Within PET-OMAD-S+D3(BJ) (machine-learned potential), WMoSe2S2 [P-6m2, No. 187] (2 + 2 superlattice) is found to have a G_VRH of 52.07 GPa, an isotropic Young's modulus in the Voigt–Reuss–Hill (VRH) scheme of 128.1 GPa, a c11 of 228.5 GPa, a c12 of 57.37 GPa, a c13 of 24.84 GPa and a c33 of 103.3 GPa. Within SevenNet-0 (machine-learned potential), CsCl-type LiAg is found to have a G_VRH of 5.33 GPa, an isotropic Young's modulus in the Voigt–Reuss–Hill (VRH) scheme of 15.32 GPa, a c11 of 41.94 GPa, a c12 of 39.52 GPa, a c44 of 12.56 GPa and a Poisson's ratio from the Hill-averaged bulk and shear moduli of 0.437. Within PET-OMat-S (machine-learned potential), HfTiGe2Si2 [F222, No. 22] (1 + 1 superlattice) is found to have a G_VRH of 84.16 GPa, an isotropic Young's modulus in the Voigt–Reuss–Hill (VRH) scheme of 204.9 GPa and a highest Γ-point phonon frequency of the simulation cell of 316.3 cm-1. SnGeS2Se2 [P3m1, No. 156] (1 + 1 superlattice) was studied in PET-MAD-S 1.6+D3(BJ) (machine-learned potential), where its G_VRH equals 19.28 GPa, its isotropic Young's modulus in the Voigt–Reuss–Hill (VRH) scheme equals 49.53 GPa, its c11 equals 116.4 GPa, its c12 equals 49.97 GPa, its c13 equals 13.16 GPa and its c33 equals 35.23 GPa. LaScTa2O8 [Cm, No. 8] was studied in SevenNet-l3i5 (machine-learned potential), where its G_VRH equals 40.45 GPa, its isotropic Young's modulus in the Voigt–Reuss–Hill (VRH) scheme equals 104.6 GPa, its Poisson's ratio from the Hill-averaged bulk and shear moduli equals 0.293, its vL (polycrystal) equals 4.538 km/s, its polycrystalline shear wave velocity equals 2.457 km/s and its Debye temperature from elastic constants equals 339.4 K. Within LDA, LiCuClBr [Pm, No. 6] (1 + 1 superlattice) is found to have a G_VRH of 6.69 GPa, an isotropic Young's modulus in the Voigt–Reuss–Hill (VRH) scheme of 19.01 GPa, a highest Γ-point phonon frequency of the simulation cell of 409.1 cm-1, a Poisson's ratio from the Hill-averaged bulk and shear moduli of 0.421, a vL (polycrystal) of 3.604 km/s and a polycrystalline shear wave velocity of 1.328 km/s. Cd3ZnTeSSe2 [Pm, No. 6] (1 + 1 superlattice) was studied in PET-OMAD-S+D3(BJ) (machine-learned potential), where its G_VRH equals 15.82 GPa, its isotropic Young's modulus in the Voigt–Reuss–Hill (VRH) scheme equals 43.46 GPa and its highest Γ-point phonon frequency of the simulation cell equals 300.1 cm-1. NiAuZn2 [P4/mmm, No. 123] was studied in MACE-MPA-0 (machine-learned potential), where its G_VRH equals 45.28 GPa, its isotropic Young's modulus in the Voigt–Reuss–Hill (VRH) scheme equals 121.5 GPa, its c11 equals 174.4 GPa, its c12 equals 96.57 GPa, its c13 equals 115.5 GPa and its c33 equals 150.0 GPa. FeCoB2 [Pbcm, No. 57] (2 + 2 superlattice) was studied in PET-OMat-S (machine-learned potential) (remark: not the ground state), where its G_VRH equals 130.2 GPa, its isotropic Young's modulus in the Voigt–Reuss–Hill (VRH) scheme equals 336.6 GPa, its Poisson's ratio from the Hill-averaged bulk and shear moduli equals 0.292, its vL (polycrystal) equals 7.858 km/s, its polycrystalline shear wave velocity equals 4.257 km/s and its Debye temperature from elastic constants equals 710.7 K. CuAgPdSn [Pm] (1 + 1 superlattice) was studied in PET-OMat-S (machine-learned potential), where its G_VRH equals 21.24 GPa, its isotropic Young's modulus in the Voigt–Reuss–Hill (VRH) scheme equals 59.78 GPa, its highest Γ-point phonon frequency of the simulation cell equals 179.3 cm-1, its Poisson's ratio from the Hill-averaged bulk and shear moduli equals 0.407, its vL (polycrystal) equals 3.705 km/s and its polycrystalline shear wave velocity equals 1.468 km/s. Rb2NaAuO [P4/mmm, No. 123] was studied in PBEsol, where its G_VRH equals 12.68 GPa, its isotropic Young's modulus in the Voigt–Reuss–Hill (VRH) scheme equals 31.82 GPa, its c11 equals 43.99 GPa, its c12 equals 6.31 GPa, its c13 equals 10.43 GPa and its c33 equals 54.12 GPa. HgZnSiS4 [I-4, No. 82] was studied in PET-OMAD-S (machine-learned potential), where its G_VRH equals 22.44 GPa, its isotropic Young's modulus in the Voigt–Reuss–Hill (VRH) scheme equals 57.02 GPa, its c11 equals 73.18 GPa, its c12 equals 47.53 GPa, its c13 equals 25.62 GPa and its c33 equals 48.01 GPa. Within MACE-MPA-0 (machine-learned potential), CdHgZn2Te4 [P3m1, No. 156] (1 + 1 superlattice) is found to have a G_VRH of 15.69 GPa, an isotropic Young's modulus in the Voigt–Reuss–Hill (VRH) scheme of 41.51 GPa, a c11 of 61.36 GPa, a c12 of 32.28 GPa, a c13 of 22.78 GPa and a c33 of 73.24 GPa. Within PET-MAD-S 1.6 (machine-learned potential), Cd3HgSe2Te2 [P3m1] is found to have a G_VRH of 12.62 GPa, an isotropic Young's modulus in the Voigt–Reuss–Hill (VRH) scheme of 34.38 GPa, a c11 of 58.59 GPa, a c12 of 34.71 GPa, a c13 of 29.08 GPa and a c33 of 71.60 GPa. Within SevenNet-l3i5 (machine-learned potential), Ta2W2GeSi7 [Imm2, No. 44] (1 + 1 superlattice) is found to have a G_VRH of 92.05 GPa, an isotropic Young's modulus in the Voigt–Reuss–Hill (VRH) scheme of 239.4 GPa, a highest Γ-point phonon frequency of the simulation cell of 436.8 cm-1, a Poisson's ratio from the Hill-averaged bulk and shear moduli of 0.300, a vL (polycrystal) of 5.805 km/s and a polycrystalline shear wave velocity of 3.101 km/s. AlGaP2 [P-4m2, No. 115] (1 + 1 superlattice) was studied in GFN1-xTB (tight binding), where its G_VRH equals 38.17 GPa, its isotropic Young's modulus in the Voigt–Reuss–Hill (VRH) scheme equals 96.79 GPa, its Poisson's ratio from the Hill-averaged bulk and shear moduli equals 0.268, its empirical Vickers hardness estimate equals 5.764 GPa, its vL (polycrystal) equals 6.329 km/s and its polycrystalline shear wave velocity equals 3.564 km/s.